First-principles data

isolated Ru adatom at the B-type step (triangular microfacet) on Re(0001) by r2SCAN+rVV10 (remark: this method missed its lab check on barriers) => diffusion barrier for hops on the terrace above the step 0.474 eV, migration barrier along the step bottom, by hopping 0.471 eV, E_a for step descent by hopping (initial state at the upper step edge) 0.727 eV, ESB for a descending hop (descent transition state relative to terrace transition state) 0.320 eV, E_ex for descent of the step (from the upper edge) 0.691 eV, E_ES (exchange), descent saddle relative to terrace saddle 0.284 eV
single Zr adatom at a close-packed step of Ni(100) by r2SCAN+rVV10 (remark: this method missed its lab check on barriers; the adatom is metastable, as it's lower once it enters or rearranges the surface) => diffusion barrier for hops on the terrace above the step 0.479 eV, migration barrier along the step bottom, by hopping 0.284 eV, E_a for step descent by hopping (initial state at the upper step edge) 1.305 eV, ESB for a descending hop (descent transition state relative to terrace transition state) 1.145 eV, E_ex for descent of the step (from the upper edge) 0.553 eV, E_ES (exchange), descent saddle relative to terrace saddle 0.393 eV
single hafnium adatom at an A-type step, with its square microfacet, on Cu(111) by r2SCAN+rVV10 (remark: this method missed its lab check on barriers; the adatom is metastable, as it's lower once it enters or rearranges the surface) => diffusion barrier for hops on the terrace above the step 0.058 eV, migration barrier along the step bottom, by hopping 0.247 eV, E_a for step descent by hopping (initial state at the upper step edge) 1.038 eV, ESB for a descending hop (descent transition state relative to terrace transition state) 1.137 eV, E_ex for descent of the step (from the upper edge) 0.010 eV, E_ES (exchange), descent saddle relative to terrace saddle 0.110 eV
single zirconium adatom at an A-type step, with its square microfacet, on Rh(111) by DFT (PBEsol) (remark: the same calculation in r2SCAN+rVV10 missed its lab check on barriers) => diffusion barrier for hops on the terrace above the step 0.295 eV, migration barrier along the step bottom, by hopping 0.391 eV, E_a for step descent by hopping (initial state at the upper step edge) 0.865 eV, ESB for a descending hop (descent transition state relative to terrace transition state) 0.905 eV, E_ex for descent of the step (from the upper edge) 0.410 eV, E_ES (exchange), descent saddle relative to terrace saddle 0.450 eV
isolated W adatom at the B-type step (triangular microfacet) on Ag(111) by r2SCAN+rVV10 (remark: this method missed its lab check on barriers; the adatom is metastable, as it's lower once it enters or rearranges the surface; it may sink or react before it hops) => diffusion barrier for hops on the terrace above the step 0.019 eV, E_a for step descent by hopping (initial state at the upper step edge) 0.495 eV, ESB for a descending hop (descent transition state relative to terrace transition state) 0.492 eV, E_ex for descent of the step (from the upper edge) 0.011 eV, E_ES (exchange), descent saddle relative to terrace saddle 0.008 eV
single manganese adatom at an A-type step, with its square microfacet, on Au(111) by DFT (PBEsol) (remark: the same calculation in r2SCAN+rVV10 missed its lab check on barriers) => diffusion barrier for hops on the terrace above the step 0.091 eV, migration barrier along the step bottom, by hopping 0.573 eV, E_a for step descent by hopping (initial state at the upper step edge) 0.402 eV, ESB for a descending hop (descent transition state relative to terrace transition state) 0.296 eV, E_ex for descent of the step (from the upper edge) 0.051 eV, E_ES (exchange), descent saddle relative to terrace saddle -0.055 eV
single Hf adatom at a close-packed step of Mo(110) by r2SCAN+rVV10 (remark: this method missed its lab check on barriers; the program warned about an electronic state; the slab's magnetism may be an artefact) => diffusion barrier for hops on the terrace above the step 0.357 eV, E_a for step descent by hopping (initial state at the upper step edge) 1.544 eV, E_ex for descent of the step (from the upper edge) 0.968 eV
single tantalum adatom at an A-type step, with its square microfacet, on Al(111) by DFT (PBEsol) (remark: the same calculation in r2SCAN+rVV10 missed its lab check on barriers; a lower site may have been missed; the adatom is metastable, as it's lower once it enters or rearranges the surface; it may sink or react before it hops) => diffusion barrier for hops on the terrace above the step 0.154 eV, migration barrier along the step bottom, by hopping 0.440 eV
a single Cr adatom at a close-packed step of Ir(100) by r2SCAN+rVV10 (remark: this method missed its lab check on barriers) => diffusion barrier for hops on the terrace above the step 0.786 eV, migration barrier along the step bottom, by hopping 0.609 eV, E_ex for descent of the step (from the upper edge) 1.543 eV, E_ES (exchange), descent saddle relative to terrace saddle 0.823 eV
single rhodium adatom at an A-type step, with its square microfacet, on Pt(111) by DFT (PBEsol) (remark: the same calculation in r2SCAN+rVV10 missed its lab check on barriers; functionals disagree on its spin) => diffusion barrier for hops on the terrace above the step 0.206 eV, migration barrier along the step bottom, by hopping 0.937 eV, E_a for step descent by hopping (initial state at the upper step edge) 0.603 eV, ESB for a descending hop (descent transition state relative to terrace transition state) 0.166 eV, E_ex for descent of the step (from the upper edge) 0.213 eV, E_ES (exchange), descent saddle relative to terrace saddle -0.224 eV
single Mn adatom at a close-packed step of Ta(110) by DFT (PBEsol) (remark: the same calculation in r2SCAN+rVV10 missed its lab check on barriers; functionals disagree on its spin) => diffusion barrier for hops on the terrace above the step 0.361 eV, migration barrier along the step bottom, by hopping 0.441 eV, E_a for step descent by hopping (initial state at the upper step edge) 1.040 eV, ESB for a descending hop (descent transition state relative to terrace transition state) 0.716 eV, E_ex for descent of the step (from the upper edge) 0.441 eV, E_ES (exchange), descent saddle relative to terrace saddle 0.116 eV
isolated Cu adatom at the B-type step (triangular microfacet) on Zr(0001) by r2SCAN+rVV10 (remark: this method missed its lab check on barriers; the slab's magnetism may be an artefact) => diffusion barrier for hops on the terrace above the step 0.087 eV, migration barrier along the step bottom, by hopping 0.298 eV, E_a for step descent by hopping (initial state at the upper step edge) 0.818 eV, ESB for a descending hop (descent transition state relative to terrace transition state) 0.703 eV, E_ex for descent of the step (from the upper edge) 0.303 eV, E_ES (exchange), descent saddle relative to terrace saddle 0.188 eV